m-HfO$_2$ ($\bar{1}$01) slab in vacuum (P21/c, 8 cation layers), H$_2$O adsorbed on both faces, 5 per 35 Å² on each; r2SCAN+rVV10 (remark: not checked against measurements; some molecules are loosely bound and turn easily; sensitive to the arrangement of H; the k-mesh can miss a band edge); energy from the valence band maximum to the vacuum level (average of both surfaces): 5.97 eV; depth of the conduction band minimum below the vacuum level, averaged over both faces: 1.33 eV
m-ZrO$_2$ (111) slab in vacuum (P21/c, 6 cation layers), unpassivated, 49 Å² cell containing 2 Gd_Zr and 1 oxygen vacancy, dopants in the second cation layer from the surface; one-shot HSE06 on r2SCAN+rVV10 orbitals and geometries (remark: not checked against measurements; the k-mesh can miss a band edge; 4f levels left out); ionisation potential of the dopant-side surface: 7.13 eV; VBM depth below the far-side vacuum level: 7.86 eV; χ (dopant-side surface): 2.19 eV; electron affinity of the far surface: 2.92 eV; computed energy gap (counting any surface states): 4.94 eV
free-standing rutile (P42/mnm) GeO$_2$(101) slab with 6 cation layers, 2×1 surface unit cell, area 46 Å², NH$_3$ adsorbed on both sides, 2 on each; r2SCAN+rVV10 (remark: not checked against measurements; sensitive to the arrangement of H; the k-mesh can miss a band edge); energy from the valence band maximum to the vacuum level (average of both surfaces): 5.83 eV; depth of the conduction band minimum below the vacuum level, averaged over both faces: 3.34 eV; computed energy gap (counting any surface states): 2.50 eV
a free-standing (111) film of 10 cation layers cut from polar orthorhombic (Pca21) Hf0.5Zr0.5O2, polar axis c, Hf and Zr in alternate planes, with 4 H2O taken up on each face and 1 × (H⁺ taken off on the positive face and H⁺ added on the negative face) per 45 Å² cell; one-shot HSE06 on r2SCAN+rVV10 orbitals and geometries (remark: this method missed its lab check; some molecules are loosely bound and turn easily; sensitive to the arrangement of H; the k-mesh can miss a band edge); bulk-referenced IP on the positive side of the polarization: 6.63 eV; E$_{vac}$ − E$_{VBM}$(bulk) at the negative polar surface: 5.78 eV